[r²SCAN with half a core hole] non-crystalline InGaZnO4 formed by cooling at 270 kelvin per picosecond, O atom (neighbours Ga at 1.77 Å (which has 4 O), Ga at 1.86 Å (4 O), In at 2.10 Å (5 O); 3.3 Å from the defect) at an O vacancy (charge +2; the missing O was bonded to 1 In and 2 Ga; nearest metals Ga at 2.1 Å, In at 2.2 Å, Ga at 2.4 Å, Zn at 3.0 Å and Ga at 3.0 Å) (remark: such values missed their lab check; a learned potential made the glass; includes a lasting rearrangement of the glass): shift of the onset of the O K-edge absorption (relative to the same atom without the defect) = -0.15 eV, shift of the centroid of the O K-edge absorption (relative to the same atom without the defect) = -0.06 eV